gaseous Ru(PF3)4, name: tetrakis(trifluorophosphine)ruthenium | ωB97M-V//ωB97X-D3(BJ) | ΔE for cation relaxation from the neutral equilibrium structure: -1.14 eV | E(anion//anion) − E(anion//neutral): -0.99 eV
gaseous TaCl3(NH2), name: amidotrichlorotantalum | ωB97M-V//ωB97X-D3(BJ) | ΔE for cation relaxation from the neutral equilibrium structure: -0.42 eV
gaseous ZnCl(NMe2), name: chloro(dimethylamido)zinc | ωB97M-V//ωB97X-D3(BJ) | ΔE for cation relaxation from the neutral equilibrium structure: -0.16 eV
gaseous SeF, name: selenium monofluoride | ωB97M-V//ωB97X-D3(BJ) | ΔE for cation relaxation from the neutral equilibrium structure: -0.11 eV | E(anion//anion) − E(anion//neutral): -0.13 eV
gaseous tBuCHO, name: 2,2-dimethylpropanal | ωB97M-V//ωB97X-D3(BJ) | ΔE for cation relaxation from the neutral equilibrium structure: -0.22 eV
gaseous Al(tBu)Cl2, name: (tert-butyl)dichloroaluminium | ωB97M-V//ωB97X-D3(BJ) | ΔE for cation relaxation from the neutral equilibrium structure: -0.89 eV
gaseous N2F2, name: difluorodiazene | ωB97M-V//ωB97X-D3(BJ) | ΔE for cation relaxation from the neutral equilibrium structure: -1.23 eV
gaseous SiHClI, name: chloroiodosilyl radical | ωB97M-V//ωB97X-D3(BJ) | ΔE for cation relaxation from the neutral equilibrium structure: -1.00 eV | E(anion//anion) − E(anion//neutral): -0.90 eV
gaseous Ti(NH2)2(NMe2)2, name: diamidobis(dimethylamido)titanium | ωB97M-V//ωB97X-D3(BJ) | ΔE for cation relaxation from the neutral equilibrium structure: -0.81 eV
gaseous c-C4H2F4, name: 3,3,4,4-tetrafluorocyclobutene | ωB97M-V//ωB97X-D3(BJ) | energy of the optimised, rearranged cation relative to the vertically ionised molecule: -1.36 eV
gaseous Sn(O)Me, name: methyloxotin | ωB97M-V//ωB97X-D3(BJ) (remark: spin-contaminated) | energy of the optimised, rearranged cation relative to the vertically ionised molecule: -3.75 eV
gaseous Ag(Me-amd), name: (N,N'-dimethylacetamidinato)silver | ωB97M-V//ωB97X-D3(BJ) | ΔE for cation relaxation from the neutral equilibrium structure: -0.16 eV | anion energy change on relaxation from the neutral geometry (with rearrangement): -0.36 eV
gaseous CrO2Cl2, name: dichlorodioxochromium | ωB97M-V//ωB97X-D3(BJ) | energy of the optimised, rearranged cation relative to the vertically ionised molecule: -0.79 eV | E(anion//anion) − E(anion//neutral): -0.48 eV
gaseous La(OH), name: hydroxolanthanum | ωB97M-V//ωB97X-D3(BJ) (remark: not a one-electron transition, so may not be a spectrum's first strong band) | ΔE for cation relaxation from the neutral equilibrium structure: -0.03 eV
gaseous BH2(OSiMe3), name: (trimethylsiloxy)borane | ωB97M-V//ωB97X-D3(BJ) | ΔE for cation relaxation from the neutral equilibrium structure: -0.69 eV
gaseous BiMe, name: methylbismuth | ωB97M-V//ωB97X-D3(BJ) | ΔE for cation relaxation from the neutral equilibrium structure: -0.03 eV | E(anion//anion) − E(anion//neutral): -0.03 eV
gaseous CrMe, name: methylchromium | ωB97M-V//ωB97X-D3(BJ) | ΔE for cation relaxation from the neutral equilibrium structure: -0.04 eV | E(anion//anion) − E(anion//neutral): 0.00 eV
gaseous TiCl4(NMe3), name: tetrachloro(trimethylamine)titanium | ωB97M-V//ωB97X-D3(BJ) | cation ΔE_relax (neutral geometry → loosely bound fragments): -2.15 eV | E(anion//anion) − E(anion//neutral): -0.52 eV
gaseous SnMe3(OMe), name: methoxotrimethyltin | ωB97M-V//ωB97X-D3(BJ) | ΔE for cation relaxation from the neutral equilibrium structure: -0.54 eV
gaseous Ni(dmamp)2, name: bis(1-dimethylamino-2-methyl-2-propoxo)nickel | ωB97M-V//ωB97X-D3(BJ) | ΔE for cation relaxation from the neutral equilibrium structure: -0.38 eV
gaseous CCl3I, name: trichloroiodomethane | ωB97M-V//ωB97X-D3(BJ) | cation ΔE_relax (neutral geometry → loosely bound fragments): -0.52 eV | E(anion//anion) − E(anion//neutral): -1.10 eV
gaseous SeOCl2, name: dichlorooxoselenium | ωB97M-V//ωB97X-D3(BJ) | ΔE for cation relaxation from the neutral equilibrium structure: -0.25 eV | E(anion//anion) − E(anion//neutral): -1.93 eV
gaseous RuCl2Br, name: bromodichlororuthenium | ωB97M-V//ωB97X-D3(BJ) (remark: a ground state's spin is unsure) | ΔE for cation relaxation from the neutral equilibrium structure: -0.12 eV
gaseous Al(OMe)2, name: dimethoxoaluminium | ωB97M-V//ωB97X-D3(BJ) | ΔE for cation relaxation from the neutral equilibrium structure: -1.29 eV | E(anion//anion) − E(anion//neutral): -0.39 eV
gaseous Sn(iPr)(NMe2)2, name: bis(dimethylamido)(isopropyl)tin | ωB97M-V//ωB97X-D3(BJ) | ΔE for cation relaxation from the neutral equilibrium structure: -0.76 eV | E(anion//anion) − E(anion//neutral): -0.57 eV
gaseous AlMeI2, name: diiodo(methyl)aluminium | ωB97M-V//ωB97X-D3(BJ) | ΔE for cation relaxation from the neutral equilibrium structure: -0.58 eV
gaseous CF2Cl2, name: dichlorodifluoromethane | ωB97M-V//ωB97X-D3(BJ) | ΔE for cation relaxation from the neutral equilibrium structure: -0.51 eV
gaseous AlBr3(SMe2), name: tribromo(dimethyl sulfide)aluminium | ωB97M-V//ωB97X-D3(BJ) | ΔE for cation relaxation from the neutral equilibrium structure: -0.67 eV
gaseous Mo(allyl)2, name: bis(allyl)molybdenum | ωB97M-V//ωB97X-D3(BJ) (remark: a ground state's spin is unsure) | ΔE for cation relaxation from the neutral equilibrium structure: -0.53 eV | E(anion//anion) − E(anion//neutral): -0.55 eV
gaseous LiF, name: lithium fluoride | ωB97M-V//ωB97X-D3(BJ) | ΔE for cation relaxation from the neutral equilibrium structure: -0.53 eV | E(anion//anion) − E(anion//neutral): -0.02 eV
gaseous Si(OEt)2, name: diethoxosilicon | ωB97M-V//ωB97X-D3(BJ) | ΔE for cation relaxation from the neutral equilibrium structure: -0.70 eV
gaseous PO, name: phosphorus monoxide | ωB97M-V//ωB97X-D3(BJ) | ΔE for cation relaxation from the neutral equilibrium structure: -0.12 eV | E(anion//anion) − E(anion//neutral): -0.09 eV